Calculations on gaseous ScH(NEtMe)2 (name: bis(ethylmethylamido)hydridoscandium) with ωB97M-V//ωB97X-D3(BJ) yield a Sc 3d contribution to the orbital occupied by the extra electron at the optimized anion geometry of 42 %, a Sc 4s contribution to the orbital occupied by the extra electron at the optimized anion geometry of 29 %, a fraction of the excess-electron orbital not spanned by the occupied free-atom shells at the anion equilibrium geometry of 25 % and a r_rms of the extra electron's orbital in the relaxed anion of 2.3 Å.